At the learned potential, on a structure that it relaxed and DFT didn't level, the (001) surface of ZrTaS (space group P4/nmm) (slab: large) shows an adsorption energy of O by a learned potential, on a structure that it relaxed and DFT didn't of 1.28 eV.